Simulation summary

## Cd3SeTe2 (P3m1), neutral vacancy on the Te sublattice (site 4 of 4), supercell size: 36 atoms
HSE06@PBE results
computed widest gap in the density of states around EF: 1.170 eV
computed energy of the lowest unoccupied state relative to the highest occupied state: 1.170 eV

## Cu2WS4, As substituting for S in a sheet, 6.25% As
DFT (PBEsol) results
computed widest gap in the density of states around EF: 1.114 eV
computed energy of the lowest unoccupied state relative to the highest occupied state: 0.239 eV

## ScAlO3 (R3c), neutral O vacancy, 70-atom cell
PBE0 results
remark: doubtful
computed widest gap in the density of states around EF: 3.913 eV

## Li5TaO5 (C2/m), F incorporated on the O sublattice (site 2 of 3), F doping level: 10%
hybrid DFT (HSE06) results
computed widest gap in the density of states around EF: 5.351 eV
computed energy of the lowest unoccupied state relative to the highest occupied state: 0.000 eV